Calculated properties

Q: What does r2SCAN ΔSCF on r2SCAN+rVV10 geometries give for a C atom (bonded to 2 H, C and Zn) of intact adsorbed ZnEt2 on ZrO2(-111) (monoclinic, clean surface) (surface coverage 0.75 nm⁻²) (remark: not checked against measurements)?
A: The C 1s core-level shift vs. C bonded to 2 H, C and Zn in gas-phase ZnEt2 is -0.76 eV, the initial-state part of the C 1s binding-energy shift relative to C bonded to 2 H, C and Zn in gaseous diethylzinc is 0.55 eV and the final-state (screening) part of the C 1s shift (relative to C bonded to 2 H, C and Zn in gaseous ZnEt2) is -1.31 eV.

Q: What does hybrid DFT (HSE06) give for a La_Hf-W_Hf pair in baddeleyite-type HfO2 (charge 0, spin 1/2, about C1 symmetry, nucleus: W with 7 O at 1.92 to 2.23 Å, part of the defect and with the most spin)?
A: The Voronoi atomic spin population ρ is 0.744 electrons, the atomic s spin population ρ_s (PAW sphere) is 0.040 electrons, the atomic p spin population ρ_p (PAW sphere) is 0.003 electrons, the d-orbital spin population in the atom's PAW sphere is 0.726 electrons and the f component of the site's PAW-sphere spin magnetisation is 0.001 electrons.

Task: estimate the binary-encounter-Bethe (BEB) theory on G0W0 levels//ωB97X-D3(BJ) result for gaseous WCl2(NH2) (name: amidodichlorotungsten) (remark: not checked against measurements).
Answer: peak electron-impact TICS 15.7 Å² and electron energy at the ionization cross section maximum 68 eV

Task: estimate the B3LYP-D4/C-PCM with no outer waters result for the uncharged aqueous species [Cu(C8H4O4)(H2O)5] (octahedral, doublet, ligand bound by 1 carboxyl O; ligand, in any protonation state: phthalate).
Answer: length of the O–H bond to the most positive H atom 0.972 Å, zero-point vibrational energy (ZPVE) 603.4 kJ mol⁻¹ and Cu coordination number 6

Q: What does DFT (r2SCAN) give for Al3Ni2 in P-3m1, #164 (Ni2Al3-type (D5₁₃), [0001] uniaxial-stress tension)?
A: The stored elastic energy at 1% elongation is 1.2 meV atom⁻¹, the stored elastic energy at 2.5% elongation is 7.2 meV atom⁻¹, the stored elastic energy at 5% elongation is 26.4 meV atom⁻¹, the stored elastic energy at 7.5% elongation is 54.8 meV atom⁻¹, the stored elastic energy at 10% elongation is 90.1 meV atom⁻¹ and the stored elastic energy at 12.5% elongation is 130.4 meV atom⁻¹.

Q: What does hybrid DFT (HSE06) give for O on C's site with added H near the interface of nitrided SiO2 on the polar faces of 4H-SiC (3.3 Å into 4H-SiC from interface 1, Si face (0001) of 4H-SiC against nitrided SiO2) (remark: one site in one model; not checked against measurements)?
A: The energy required to remove the H atom to a free neutral atom at fixed defect charge +2 is -0.71 eV, the energy required to remove the H atom to a free neutral atom at fixed defect charge +1 is 2.34 eV, the energy required to remove the H atom to a free neutral atom at fixed defect charge 0 is 1.77 eV, the hydrogen binding energy referenced to the isolated atom (ε_F = E_VBM of 4H-SiC, positive if favorable) is 0.87 eV, the E_bind(H) (isolated-atom reference, exothermic positive, E_F at midgap of 4H-SiC) is 2.04 eV and the H removal energy referenced to the free atom at E_F = E_v + E_g of 4H-SiC (positive if bound) is 1.91 eV.

Task: estimate the LAK on r2SCAN geometries result for an O atom (bonded to 2 In and 1 Ga; 3.31 Å from the defect) at an O vacancy holding one H (charge +1; as H on metal; the missing O was bonded to 1 In and 2 Ga; nearest metals Ga at 1.9 Å, In at 2.2 Å, Ga at 2.4 Å, Ga at 2.9 Å and Ga at 3.5 Å) in In-Ga-O in the amorphous phase (In:Ga at. ratio 1:1) (remark: such values missed their lab check; a learned potential made the glass).
Answer: nuclear quadrupole coupling constant C_Q of ¹⁷O 4.25 MHz

Q: What does hybrid DFT (HSE06) give for S on N's site next to a vacancy of Ga in wurtzite GaN in P63mc (charge -1, spin 1/2, about C1 symmetry, nucleus: Ga with 4 N at 1.93 to 1.95 Å, 1.93 Å from the atom with the most spin) (remark: the isotropic part lacks core polarization)?
A: The smallest-magnitude principal value of the ⁶⁹Ga hyperfine tensor is -102 MHz, the middle principal value of A(⁶⁹Ga) by magnitude is -105 MHz and the gallium-69 hyperfine parameter along the principal axis of strongest coupling is -106 MHz.